When Cs5HBr4 in I4/m is calculated with r²SCAN, the highest zone-center phonon frequency of the computed cell is 417.6 1/cm.

We ran MACE-MPA-0 (machine-learned potential) on TiMnIrSn in F-43m and found that its compression modulus is 142 GPa.

We ran BLYP on Hf2Zr8CuAu in I4/mmm and found that its density of states within about 0.4 eV of the Fermi energy is 1.156 states/eV per atom.

We ran GGA-PBEsol on CaAgI5Br in P1 (in the unit cell of SrAgI5Br) (remark: without LO-TO splitting) and found that its highest phonon wavenumber at q = 0 (without LO–TO splitting) is 162 1/cm.

When In3Al in Cmmm is calculated with PET-MAD-S 1.6 (machine-learned potential), the volume per atom is 23.6 Å^3/atom.

When CoPdGe4 in R-3m (-2% biaxial strain in the (0001) plane) is calculated with r²SCAN, the strain along the (0001) plane normal is 3.885 %.

When Mg6IrCu2 in P-3m1 is calculated with GGA-PBEsol, the ΔHf is -0.05 eV per atom.

We ran GGA-PBEsol on Co3Ga2B2 in Cmmm and found that its compression modulus is 203 GPa.

We ran r²SCAN on La6AsPSe4 in C2/m and found that its density of states within about 0.4 eV of the Fermi energy is 0.485 states/eV per atom.

We ran r²SCAN+rVV10 on Zn4AuCu in P4/mmm (in the unit cell of Pd4AuCu) and found that its density of states within about 0.2 eV of the Fermi energy is 0.217 states/eV per atom.

When CsKTe in F-43m is calculated with GGA-PBEsol, the calculated VBM–CBM gap is 1.91 eV.

When ZrTiTe4 in P2/m (+2.4% biaxial strain parallel to (100), zero out-of-plane strain) is calculated with r²SCAN+rVV10, the density of states within about 0.2 eV of the Fermi energy is 0.318 states/eV per atom.